At the DFT-PBE level, beta-quartz SiO2 shows an energy relative to the P6422 phase of 0.00 meV per atom.